| Compound | Space group | System | Theory | Remark | Result |
|---|---|---|---|---|---|
| SiO2/Si(110) | - | O atom (bonded to 1 H at 0.96 Å and 1 Si at 1.61 Å with an angle of 123°; 5.7 Å into the amorphous SiO2 from the interface) in a stack | PBEsol ΔSCF on HSE06 geometries | atoms' shifts narrowly missed their lab check; one small model of the interface | core-level shift (CLS) of O 1s from its mean binding energy at interior sites of the amorphous SiO2 0.25 eV; O 1s binding energy shift without final-state screening, measured from the average line inside the amorphous SiO2 -0.27 eV; ΔBE(O 1s) from final-state screening (vs. a-SiO2 interior average) 0.52 eV |
| Pca2_1 HfO2 (010) slab in vacuum (6 cation layers) | - | polar c direction, ε∥ = +1.5% (biaxial), both faces bare | HSE06 on r2SCAN+rVV10 geometries | not checked against measurements; it may have no barrier to the lower form; only metastable; the k-mesh can miss a band edge | Eea relative to the bulk conduction-band edge (mean of both sides) 2.65 eV |
| polar dissociation of an isolated Mo(CO)2(NO) molecule to Mo(CO)2⁺ and NO⁻ by electron impact | - | - | PBE0-D3(BJ)//ωB97X-D3(BJ) | not checked against measurements | thermochemical onset at 0 K 9.70 eV |
| reaction of adsorbed H2 with adsorbed Cl to give adsorbed HCl and adsorbed H on Rh(111) pre-covered with 7.0 Cl atoms per nm² | - | A = 1.01 nm² | optB88-vdW//rev-vdW-DF2 | the same calculation in rev-vdW-DF2 missed its lab check on clean surfaces' barriers; it binds differently on the clean surface; the clean surface's value is doubtful | ETS(covered) − ETS(clean), both relative to the gas phase 0.76 eV |
| gas-phase dissociation AlCl(NEtMe) → AlCl + NEtMe | - | - | B2GP-PLYP-D3(BJ)//ωB97X-D3(BJ) | not checked against measurements | bond cleavage energy at 0 K 1.92 eV |
| the gas-phase dissociative ionization e⁻ + Co(SiH3)(CO)4 → Co(SiH3)(CO)3 + CO⁺ + 2 e⁻ | - | - | B2GP-PLYP-D3(BJ)//ωB97X-D3(BJ) | not checked against measurements | thermochemical onset at 0 K 16.07 eV |
| diamond-cubic Ge (Fd-3m) with 3.12% of its atoms replaced by In (1.4×10²¹ cm⁻³) | - | periodically repeated neutral dopants, lattice constants fixed at the undoped r2SCAN values, no SOC, L-point conduction band edge | TASK on r2SCAN geometries | not checked against measurements | Fermi level position below the valence band maximum 0.509 eV; EC − EF 1.181 eV |
| cassiterite (SnO2) | - | substitutional nitrogen on the oxygen site, charge +3, spin 1, about C1 symmetry, nucleus: Sn with 6 O at 1.98 to 2.31 Å, 2.99 Å from the atom with the most spin | r2SCAN on HSE06 geometries | this charge is never the stable one | integrated spin magnetization in the atom's Voronoi volume 0.013 electrons |
| gas-phase dissociative electron attachment e⁻ + IrCp(CO)(CNMe) → Ir(CO)(CNMe)⁻ + Cp | - | CNMe: methyl isocyanide | r2SCAN-D4//ωB97X-D3(BJ) | not checked against measurements | thermochemical onset at 0 K 2.06 eV |
| δ′-LiAl3 | Pm-3m | r2SCAN-relaxed structure | DFT-HSE06 | - | ⟨vF⟩ 14.1 ×10⁵ m/s |
| InAs | - | substitutional silicon on the arsenic site, charge state -1 | DFT-HSE06 | - | isotropic on-site force constant of Si 11.1 eV/Å² |
| Cr-substituted polar orthorhombic Hf0.5Zr0.5O2 with Cr on 12.5% of cation sites and 3.12% of the O sites vacant to compensate it | - | 0 GPa, Hf14Zr14Cr4O62 quasirandom supercell, single configuration | DFT-PBEsol | not checked against measurements | a lattice parameter 5.225 Å; unit-cell parameter b 5.009 Å; c lattice parameter 5.035 Å |